First-principles data

At the r2SCAN+D3(BJ)-ATM level, S-site As (As(S)) in MgCd2HgS4 (I-42m) (1 out of 16) (remark: doubtful) shows a net spin magnetisation per cell of 0.333 μB and a largest atomic spin magnetic moment of 0.107 μB. At the r2SCAN+D3(BJ) level, a neutral Cs interstitial in Cs2TaOCl5 (I4mm) (36-atom cell) (remark: doubtful) shows a net spin magnetisation per cell of 0.039 μB and a largest atomic spin magnetic moment of 0.153 μB. At the PBEsol level, Al-site Ir (Ir(Al)) in A15 V3Al (1 out of 8) (remark: doubtful) shows a net spin magnetisation per cell of 0.002 μB. According to LDA, S-site N (N(S)) (site 4 of 4) in CsCrP2S7 (C2) (1 out of 28) has a net spin magnetisation per cell of 11 μB and a largest atomic spin magnetic moment of 3.124 μB. According to PBEsol+SOC, N-site Se (Se(N)) in 2H β-CuCNS (1 out of 8) has a net spin magnetisation per cell of 0.999 μB, a largest atomic spin magnetic moment of 0.279 μB and a maximum absolute m_orb over all atomic sites of 0.016 μB. At the PBE0 level, Al-site Eu (Eu(Al)) (site 2 of 3) in Ga5Al3N8 (R3m) (Eu doping level: 11.1%) shows a net spin magnetisation per cell of 6 μB and a largest atomic spin magnetic moment of 5.948 μB. At the r²SCAN level, a neutral Sc antisite on the Cr site (Sc(Cr)) (site 2 of 2) in ScVCr2O6 (R3) (simulation box of 40 atoms) shows a net spin magnetisation per cell of 13 μB and a largest atomic spin magnetic moment of 2.523 μB. At the PBEsol level, a neutral Na vacancy in post-perovskite NaZnF3 (Cmcm) (30-atom cell) (remark: doubtful) shows a net spin magnetisation per cell of 0.333 μB and a largest atomic spin magnetic moment of 0.047 μB. At the SCAN+rVV10 level, the neutral H interstitial (H(i)) in LiBaInCl6 (P312) (simulation box of 27 atoms) shows a net spin magnetisation per cell of 1 μB and a largest atomic spin magnetic moment of 0.383 μB. At the PBEsol level, N-site O (O(N)) in Sr4N2HBr (R-3m) (1 out of 8) (remark: doubtful) shows a net spin magnetisation per cell of 0.230 μB and a largest atomic spin magnetic moment of 0.009 μB. According to LDA, Cu-site Zr (Zr(Cu)) in chalcopyrite CuBS2 (1 out of 10) (remark: doubtful: the moment doesn't fit the electron count, so bands are partly filled on this k-mesh) has a net spin magnetisation per cell of 1.37 μB and a largest atomic spin magnetic moment of 0.770 μB. According to rMS-RPBEl, a neutral missing Al atom (v(Al)) in AlBiO4 (Cmmm) (simulation box of 24 atoms) has a net spin magnetisation per cell of 3 μB and a largest atomic spin magnetic moment of 0.508 μB. At the BEEF-vdW level, Sb substituting for Cu in orthorhombic CuGeO3 (Pmma) (1 in 8) (remark: not the ground state; doubtful: the moment doesn't fit the electron count, so bands are partly filled on this k-mesh) shows a net spin magnetisation per cell of 5.018 μB and a largest atomic spin magnetic moment of 0.610 μB. According to r2SCAN+D4, Cd-site Au (Au(Cd)) (site 2 of 2) in Mg3Cd2HgS6 (Cm) (1 out of 6) has a net spin magnetisation per cell of 1 μB and a largest atomic spin magnetic moment of 0.258 μB. According to PBEsol, O-site As (As(O)) (2-fold site) in zinc molybdate (P2/c) (1 out of 16) has a net spin magnetisation per cell of 1 μB. According to LDA, a neutral P vacancy in PdSi3P4 (I-42m) (32-atom cell) (remark: doubtful) has a net spin magnetisation per cell of 0.000 μB and a largest atomic spin magnetic moment of 0.000 μB. At the r2SCAN+D3(BJ) level, Se-site Al (Al(Se)) in AgSe2NbO7 (Cmcm) (1 out of 8) shows a net spin magnetisation per cell of 1 μB and a largest atomic spin magnetic moment of 0.334 μB. According to HSE06, B substituting for C in Cr4AuGaC2 (P-6m2) (1 in 8) has a net spin magnetisation per cell of 40.58 μB and a largest atomic spin magnetic moment of 2.752 μB. At the rSCAN level, Bi substituting for Mn in FrMnCl3 (P63/mmc) (1 in 6) shows a net spin magnetisation per cell of 24 μB and a largest atomic spin magnetic moment of 4.509 μB. According to AM05, N-site B (B(N)) in pyrite-type SiN2 (1 out of 16) (remark: doubtful: the moment doesn't fit the electron count, so bands are partly filled on this k-mesh) has a net spin magnetisation per cell of 1.836 μB and a largest atomic spin magnetic moment of 0.206 μB. According to vdW-DF-C09, In-site Cd (Cd(In)) in Ba2AuInO4 (P4/mmm) (1 out of 4) (remark: doubtful: the moment doesn't fit the electron count, so bands are partly filled on this k-mesh) has a net spin magnetisation per cell of 0.776 μB and a largest atomic spin magnetic moment of 0.053 μB. According to PBEsol, a neutral missing Ca atom (v(Ca)) in calcium carbonate (P-1) (simulation box of 30 atoms) has a net spin magnetisation per cell of 2 μB and a largest atomic spin magnetic moment of 0.158 μB. According to LDA, Ga-site Sn (Sn(Ga)) in a sheet of RhGaSe3 (1 out of 4) (remark: doubtful) has a net spin magnetisation per cell of 0.180 μB and a largest atomic spin magnetic moment of 0.030 μB. At the PBEsol level, Al-site Ti (Ti(Al)) (site 1 of 2) in In4Al2P5As (Pmm2) (1 out of 4) (remark: doubtful) shows a net spin magnetisation per cell of 0.969 μB. At the PBEsol level, O-site Si (Si(O)) (4-fold site) in barium zirconate (I4/mcm) (1 out of 24) shows a net spin magnetisation per cell of 2 μB and a largest atomic spin magnetic moment of 0.696 μB. At the PBEsol level, Mg-site Mn (Mn(Mg)) in chalcopyrite magnesium silicon arsenide (1 out of 10) shows a net spin magnetisation per cell of 5 μB and a largest atomic spin magnetic moment of 4.062 μB. At the LDA level, Pt substituting for Zn in Zn2SiO4 (I-42d) (1 in 8) shows a net spin magnetisation per cell of 2 μB and a largest atomic spin magnetic moment of 1.282 μB. According to LDA, a neutral native Zn interstitial (Zn(i)) in MoZnInF6 (P312) (simulation box of 27 atoms) has a net spin magnetisation per cell of 9 μB and a largest atomic spin magnetic moment of 2.375 μB. According to r²SCAN, N-site C (C(N)) (site 2 of 6) in ScAl2N3 (Cm) (C doping level: 5.56%) has a net spin magnetisation per cell of 0.998 μB and a largest atomic spin magnetic moment of 0.321 μB. According to PBEsol, Mg-site Ti (Ti(Mg)) in NiAs-type magnesium telluride (P63/mmc) (1 out of 36) (remark: doubtful: the moment doesn't fit the electron count, so bands are partly filled on this k-mesh) has a net spin magnetisation per cell of 1.53 μB and a largest atomic spin magnetic moment of 1.298 μB. According to r²SCAN, a neutral native Ag interstitial (Ag(i)) in AuAgF6 (P312) (simulation box of 24 atoms) (remark: doubtful) has a net spin magnetisation per cell of 1 μB and a largest atomic spin magnetic moment of 0.223 μB. At the LDA level, Bi substituting for Te (6-fold site) in K2Te3 (Pnma) (1 in 24) shows a net spin magnetisation per cell of 1 μB and a largest atomic spin magnetic moment of 0.320 μB.